compound & symmetry & case & functional & remark & result \\
\hline
CsAuF$_4$ & C2/m, no. 12 & - & HSE06 hybrid DFT & - & calculated widest gap near the Fermi level 4.499 eV; calculated gap between filled and empty levels 4.499 eV \\
Ti3CoIr2Rh3Al3 & Imm2 & - & optB88-vdW & - & calculated band gap 0.00 eV \\
monoclinic GdNbO$_4$ (110) & - & film 9.6 angstroms in thickness & DFT (PBEsol) & - & mean distance to the nearest neighbour 1.947 Å; distance between the film's outermost nuclei 8.584 Å; shortest distance between two atoms 1.827 Å \\
Pt$_3$PdNi$_2$Si$_6$ & Pmm2, no. 25 & - & SOGGA & - & volume 13.2 Å³/atom \\
CsRbCd$_2$P$_2$ & P$\bar{3}$m1, no. 164 & neutral Cd on the P site (CdP), simulation box of 24 atoms & r2SCAN meta-GGA & doubtful: the moment doesn't fit the electron count, so bands are partly filled on this k-mesh & net spin moment of the cell 1.111 μB; largest spin moment on one atom 0.096 μB \\
SrPb$_4$S$_5$ & Immm, no. 71 & - & r2SCAN meta-GGA & - & hole mass (harmonic mean over directions) 0.233 m_e \\
rhombohedral BiFeO$_3$ & R3c, no. 161 & As-for-Fe substitution (AsFe), 1 out of 8 & r²SCAN+rVV10 & - & substitution energy 2.73 eV \\
L12 MnNi$_3$ & - & W-for-Mn substitution (WMn), 1 out of 8 & r2SCAN meta-GGA & - & density of states within about 0.4 eV of the Fermi level 0.603 states/eV per atom; spin polarisation near the Fermi level -21.18 %; net spin moment of the cell 39.2 μB; largest spin moment on one atom 3.689 μB \\